First-principles data

| crystal | symmetry | system | method | remark | result |
|---|---|---|---|---|---|
| gas-phase reaction SeH(NCO) → SeH + NCO | - | - | ωB97M-V//PBE0-D3(BJ) | not checked against measurements | reaction enthalpy for bond cleavage at 298 K 239.2 kJ/mol; ΔrG (298 K, 1 bar) 200 kJ/mol; ΔrG (500 K, 1 bar) 172 kJ/mol; ΔrG (700 K, 1 bar) 145 kJ/mol |
| freestanding ZrO2 membrane with (-111) faces and 8 cation layers, derived from the monoclinic P21/c polymorph | - | with 4 H2O taken up on each face per 44 Å² cell | r2SCAN on r2SCAN+rVV10 geometries | the same calculation in r2SCAN+rVV10 missed its lab check | surface formation energy (mean of both faces, relative to the crystal and free H2O at 0 K) -0.42 J m⁻²; ΔE per adsorbed H2O with respect to the clean film (negative when adsorption is favored) -1.080 eV |
| InGaZnO4 in a low-density amorphous state at 4.75 g/cm³ | - | O atom (bonded to 2 In, 1 Ga and 1 Zn; 2.59 Å from the defect) at an O vacancy (charge 0; the missing O was bonded to 3 In and 1 Ga; nearest metals In at 2.0 Å, Ga at 2.0 Å, In at 2.2 Å, In at 2.5 Å and Zn at 3.5 Å) | LAK on r2SCAN geometries | such values missed their lab check; a learned potential made the glass | ¹⁷O C_Q -2.07 MHz |
| alpha-Ti | - | r2SCAN structure | DFT-PBEsol | the lattice has imaginary phonons at 295 K in one or more functionals | Fermi velocity averaged over the Fermi surface 3.46 ×10⁵ m/s |
| atomic O on the Si-terminated tetragonal WSi2(112) surface | - | the most weakly bound atom of an adsorbed layer of 9.7 O atoms/nm² (8 per cell), with the others left on the surface, most stable site | rev-vdW-DF2 | the layer reconstructs the surface, and other reconstructions may be lower | O vibrational frequency (lowest of three modes, frozen lattice) 252 1/cm; vibrational wavenumber of O in the frozen host (intermediate mode of three) 585 1/cm; O vib. freq. (fixed host, max. of 3 modes) 637 1/cm |
| dissociation of TaO2Cl into TaO2 and Cl in the gas phase | - | - | CCSD(T)//ωB97X-D3(BJ) | not checked against measurements | ΔE_diss(0 K) 4.54 eV |
| gaseous tris(dimethylamido)(isopropyl)tin (Sn(iPr)(NMe2)3) | - | C atom (bonded to 3 H and N; one of 6 alike), isolated molecule | HSE06 ΔSCF on r2SCAN+rVV10 geometries | - | C 1s binding energy (referenced to the vacuum level, calibrated to one measured line) 290.81 eV; C 1s XPS peak shift in binding energy, referenced to C with 4 bonded H neighbours in CH4 vapour -0.03 eV |
| gas-phase proton-transfer reaction GaF3 + HI → GaF2I + HF | - | - | collision theory for hard spheres 5 Å across | not checked against measurements; no saddle was found, and the real rate may be far lower | log10 rate constant (upper bound, cm3 molecule-1 s-1, 100 °C, high-P limit) -9.6; log10 rate constant (upper bound, cm3 molecule-1 s-1, 200 °C, high-P limit) -9.5; log10 rate constant (upper bound, cm3 molecule-1 s-1, 300 °C, high-P limit) -9.5; log10 rate constant (upper bound, cm3 molecule-1 s-1, 400 °C, high-P limit) -9.4 |
| a-SiO2 with Si-CH3 species at an areal density of 4.1 nm⁻² | - | etch step (*O)3Si(CH3) + HF(g) + H2O(g) → (*O)2SiF(CH3) + *OH + H2O(g) (HF breaking the Si-O back bond, with H2O as the proton's relay), at the Si that starts bonded to O at 1.62, O at 1.64, O at 1.67 and C at 1.85 Å, whose 1.62 Å bond breaks, 1.45 nm² cell | r2SCAN+rVV10 | one patch of a glass that a learned potential made; one site of one small amorphous model | vacuum-aligned HOMO level of the starting slab -7.25 eV; slab conduction band minimum (CBM) including surface states, relative to vacuum, before reaction -1.11 eV; change in outward dipole moment per cell from the initial surface to the transition state -0.03 e Å |
| HfO2/nitrided SiO2/Si(001) | - | Si atom (bonded to 3 Si at 2.38 to 2.40 Å; 0.0 Å from the defect's centre; 0.2 Å into the Si from the Si/SiO2 interface at the channel's lower face) at a Si dangling bond (backed by three Si) (charge -1; 0.2 Å into the Si from the Si/SiO2 interface at the channel's lower face) in a stack | PBEsol ΔSCF on HSE06 geometries | atoms' shifts narrowly missed their lab check; one small model of the interface; the frozen core made Si's shifts 12% too large in test molecules | Si 2p core-level shift (CLS) referenced to the same atom in the defect-free cell -1.21 eV; initial-state contribution to the Si 2p core-level shift relative to the same atom without the defect -0.96 eV; ΔEB^final(Si 2p), screening term only, vs. the same atom without the defect -0.25 eV |
| gaseous ZrH(NHMe)3 | - | name: hydridotris(methylamido)zirconium | binary-encounter-Bethe (BEB) theory on Hartree-Fock orbitals with an ωB97M-V threshold | not checked against measurements; Hartree-Fock's electronic state may differ from DFT's | maximum total ionisation cross section by electron impact 20.3 Å²; electron energy at which the ionization cross section peaks 76 eV |
| I-atom loss on electron ionization of gaseous GaI3 (products: GaI2⁺ + I + 2 e⁻) | - | - | PBE0-D3(BJ)//ωB97X-D3(BJ) | not checked against measurements | thermochemical threshold Eth(0 K) 10.20 eV |
| h-BN | P63/mmc | Si on B's site next to interstitial H, at the measured lattice, charge 0, C3v symmetry, local vibrational mode: the only one, mainly a stretch of Si-H | DFT-r2SCAN | - | harmonic wavenumber 2535 1/cm; harmonic LVM frequency ω after D-for-H substitution at the defect 1819 1/cm; harmonic LVM frequency ω with one ³⁰Si instead of ²⁸Si at a distance of 1.44 Å from the defect H atom 2533 1/cm |
| hafnium oxide (HfO2) | Pca21 | migration of the W interstitial, path: the lowest for long-range travel along one line, charge +2 | DFT-HSE06 | not checked against measurements | activation barrier for hopping 3.07 eV; migration volume ΔVm = ∂Em/∂P -1.8 Å^3; dE_m/dε for in-plane biaxial strain, (001) plane (ε > 0 in tension) 178 meV/%; strain derivative of the migration barrier for uniaxial stress along [100] (tensile strain positive) 9 meV/% |
| single Fe atom on freestanding pristine monolayer 1H-MoTe2 | - | - | RPBE on r2SCAN+rVV10 geometries | not checked against measurements; a trap on the path costs more to leave; assumes that the spin changes freely | cross-layer diffusion barrier starting at the landing site 0.80 eV |
| Si-O bond cleavage in Si(OH)3-OH by NH3 in aqueous solution | - | 3 further explicit waters, etchant at 1 mol/L, an alternative to the lowest path found, associative path | ωB97M-V/C-PCM//B3LYP-D4 | this method missed its lab check | activation free energy at 25 °C (largest rise from the reactants or any earlier minimum) 110.3 kJ/mol |